First-principles data

DFT-LDA run on Cd₄ZnS₂Te₃ [No. 160] finished: formation energy = -0.5 eV/atom
DFT (PBEsol) run on Pb7S2Se3Te2 [R3m] finished: formation energy = -0.3 eV/atom
DFT (r2SCAN) run on Ag₂HgGaF₆ [No. 12] finished: formation energy = -1.8 eV/atom
DFT (r2SCAN) run on rhombohedral BaBiO3 [R-3] finished: formation energy = -2.0 eV/atom